Simulation summary

ωB97M-V/SMD//B3LYP-D4 run on transition state of the first step of aqueous silicon–nitrogen bond cleavage by HF2⁻ in the silicon nitride model compound Si(NH2)2F–NHSiH3, 3 further explicit waters, etchant at 1 mol/L, associative path; at this point: Si-F forms finished: Si-N Wiberg bond order (bond to the leaving group) = 0.83, intrinsic atomic orbital charge on the central Si = 1.88 e, intrinsic atomic orbital charge on the leaving N = -1.20 e, Si-F Wiberg bond order (forming bond) = 0.07
scalar-relativistic ωB97M-V run on isolated neutral N–Sc atom pair, lowest potential curve found, separated-atom asymptote set to zero (remark: not checked against measurements) finished: interaction energy (0.35 Å apart) = 943.5 eV, interaction energy (0.4 Å apart) = 684.5 eV, interaction energy (0.45 Å apart) = 512.0 eV, interaction energy (0.6 Å apart) = 216.3 eV, interaction energy (0.7 Å apart) = 119.2 eV, interaction energy (0.8 Å apart) = 65.06 eV
RPBE on PBEsol geometries run on Cu in Fm-3m, Ar on Cu's site at the 1/2⟨110⟩ 60° dislocation, Burgers vector 1/2⟨110⟩, line along ⟨110⟩, glide plane (111), one defect per 7.6 Å of line (remark: the same calculation in r2SCAN missed its lab check) finished: binding energy to the dislocation (positive if they attract) = 0.75 eV
r2SCAN + spin-orbit coupling + Boltzmann transport with a constant mean free path run on orthorhombic Cs5Cd2Tl11 in Amm2, orthorhombic, r2SCAN-relaxed structure, a < c < b (remark: not checked against measurements) finished: transverse orbital magnetoresistance Δρ/ρ (averaged over three axes, with field times mean free path at 100 T nm) = 5.5 %, transverse orbital magnetoresistance Δρ/ρ (averaged over three axes, with field times mean free path at 1000 T nm) = 100 %, longitudinal orbital magnetoresistance Δρ/ρ (averaged over three axes, with field times mean free path at 100 T nm) = 2.4 %, longitudinal orbital magnetoresistance Δρ/ρ (averaged over three axes, with field times mean free path at 1000 T nm) = 28 %
PBE0-D3(BJ)//ωB97X-D3(BJ) run on gaseous SiClI, name: chloroiodosilylene (remark: not checked against measurements) finished: vertical electron affinity = 1.34 eV, adiabatic electron affinity = 1.61 eV, anion vertical detachment energy = 1.76 eV
PBE0-D3(BJ)//ωB97X-D3(BJ) run on gaseous PHCl2, name: dichlorophosphine finished: vertical ionization energy = 10.04 eV
harmonic transition-state theory on optB88-vdW//rev-vdW-DF2 run on the reaction Ti(C2H5)Cl3* → Ti(C2H4)Cl3* + H* on Al-terminated γ-TiAl(110) (remark: the same calculation in rev-vdW-DF2 missed its lab check on barriers; further bonds break past the saddle) finished: log10 of the forward rate constant in s⁻¹ (200 °C) = 4.6, log10 of the forward rate constant in s⁻¹ (300 °C) = 6.1, log10 of the forward rate constant in s⁻¹ (400 °C) = 7.1, log10 of the backward rate constant in s⁻¹ (300 °C, per site at unit coverages) = 6.3
PBEsol run on TiO2 (rutile), (111) film strained 25% of the way to the lattice of RuO2, space group Imma (remark: not checked against measurements) finished: strain energy relative to the stress-free cell = 1.6 meV per formula unit, mean in-plane stress (positive if tensile) = -1.1 GPa, strain imposed on the film's plane through the basal lattice constant (positive if tensile) = -0.69 %, strain imposed on the film's plane through lattice constant c (positive if tensile) = 1.31 %